[MACE-MPA-0 (machine-learned potential)] Ti3Si5C8 (P3m1): elastic modulus C44 = 73.82 GPa, ν_H = 0.295
[PET-MAD-S 1.6 (machine-learned potential)] Ba6GaSb2 (P-62m): bulk modulus B = 24 GPa
[HSE06] RhCo3 (P63/mmc): electronic density of states near the Fermi level (within about 0.4 eV) = 0.438 states/eV per atom, spin polarization near the Fermi level = -51.91 %, highest spin magnetic moment among all atomic sites = 2.168 μB
[GW (G0W0 from HSE06)] Cd3ZnTe4 (Cm): calculated bandgap energy = 2.03 eV
[r2SCAN+SOC] HfNb2C3 (P-3m1), (10-10) surface, 11.0 Å film: specific surface energy = 3.66 J m⁻²
[PET-OMAD-S (machine-learned potential)] NbBC (P-6m2): arithmetic mean of the Voigt and Reuss shear moduli = 169.6 GPa, isotropic Young's modulus in the Voigt–Reuss–Hill (VRH) scheme = 425.2 GPa, maximum zone-centre phonon frequency ω_max of the modelled cell = 898.6 1/cm, ν_H = 0.254, polycrystalline P-wave velocity = 8.534 km s⁻¹, v_t (polycrystal) = 4.902 km s⁻¹
[PBEsol+D3(BJ)] Ba3SeO6 (R-3), Sr_Ba center (6-fold site), site fraction 1/9 (remark: doubtful: it includes the strain energy of another functional's geometry): substitution energy E_sub = -0.80 eV
[GFN1-xTB (tight binding)] Ge2Si2C (Cm): electronic density of states near the Fermi level (within about 0.4 eV) = 0.064 states/eV per atom
[vdW-DF-cx] strontium vanadium zinc fluoride (SrVZnF6) (P312): total magnetic moment per atom = 0.33 Bohr magnetons per atom
[PBEsol] AuAg4, (001) film, about 10 Å thick ({100} on the underlying cubic axes), with Cu for the outermost Ag: workfunction = 4.36 eV
[PBEsol] manganese ruthenium iridium germanide (MnRuIrGe) (F-43m), neutral V_Ru center, cell size N_atoms = 32: electronic density of states near the Fermi level (within about 0.4 eV) = 0.505 states/eV per atom, spin polarization near the Fermi level = 86.86 %, net μ_spin per cell = 30.06 μB, highest spin magnetic moment among all atomic sites = 3.463 μB
[HSE06] cubic spinel CuCr2O4, neutral O_i center, cell size N_atoms = 28 (remark: doubtful): net μ_spin per cell = 20 μB, highest spin magnetic moment among all atomic sites = 2.875 μB
[r²SCAN] zirconium manganese boride (ZrMn2B2) (I4/mmm), (1 0 0)-oriented surface, slab thickness = 11.8 Å: total magnetic moment per atom = 0.84 Bohr magnetons per atom
[TASK] CdAt2, neutral At vacancy in a sheet, 36-atom cell: workfunction = 3.07 eV
[PBEsol] Nb2Co3Cu intermetallic (Ama2), (1 1 0)-oriented surface, slab thickness = 8.5 Å: electronic density of states near the Fermi level (within about 0.2 eV) = 1.285 states/eV per atom, spin polarization near the Fermi level = -6.80 %, highest spin magnetic moment among all atomic sites = 0.950 μB
[r2SCAN+rVV10] Au2AgIn2Sn intermetallic (P-4m2), Ni_Au center, site fraction 1/8: substitution energy E_sub = 0.24 eV
[LDA] Bi3Sb2Te2(1 0 0) (C2/m), slab thickness = 7.2 Å: workfunction = 3.89 eV
[PBEsol] silver tin selenide (AgSn2Se3) (Immm), (0 1 0)-oriented surface, slab thickness = 5.7 Å (remark: doubtful): electronic density of states near the Fermi level (within about 0.2 eV) = 0.401 states/eV per atom
[HSE06] Ca3Cu7MgZn intermetallic (R3m): E_form = -0.10 eV/atom
[r2SCAN-L] RhPtGe (F-43m), Co substituting for Rh, 1 in 8: electronic density of states near the Fermi level (within about 0.4 eV) = 0.404 states/eV per atom
[HSE06] Sc5PtAu4 intermetallic (P4/mmm), (1 0 1)-oriented surface, slab thickness = 9.9 Å: workfunction = 3.62 eV
[vdW-DF2] Ba3In2Ge4 (C2/m), Sb substituting for Ge (next to 3 In), 1 in 12: electronic density of states near the Fermi level (within about 0.4 eV) = 0.299 states/eV per atom
[HSE06] chalcopyrite-type CuPN2, Te_P center, site fraction 1/8 (remark: doubtful): calculated widest DOS gap near the Fermi level E_F = 1.011 eV
[LDA] Rb2IrClBr5 (I4mm): electronic density of states near the Fermi level (within about 0.4 eV) = 0.824 states/eV per atom